Task: estimate the r2SCAN meta-GGA result for an In atom (with a share of the trapped electrons; neighbours O at 2.16, 2.23 and 2.29 Å; nearest metal Zn at 2.89 Å; 2.73 Å from the defect) at interstitial H (charge -1; as a hydroxyl; nearest metals Zn at 2.5 Å, Zn at 2.6 Å, Ga at 2.7 Å, In at 2.7 Å and In at 2.8 Å) in amorphous indium gallium zinc oxide with an atomic ratio of In:Ga:Zn = 5:1:6 (remark: a learned potential made the glass; it may ionize in a larger cell; metals trap two of the electrons, and in HSE06 such forms are almost never as stable as charge +1; includes a lasting rearrangement of the glass).
Answer: additional s electron count in the atom's sphere compared with its defect-free value 0.25